PBEsol ΔSCF on r²SCAN+rVV10 geometries predicts that a surface Al atom (bonded to 3 O, and to Cl of the adsorbate; 0.4 Å above the adsorbate-free surface's top heavy atom; one of 3 alike) beside intact adsorbed GaCl3 on pristine α-Al2O3(0001) (adsorbed at an areal density of 0.73/nm²) (remark: its lab check passed, but had no case like this; its calibration, in a metal, may not carry over) has an Al 2p3/2 BE (vs. E_vac of the adsorbate-free surface, one-point calibration to experiment) of 78.95 eV.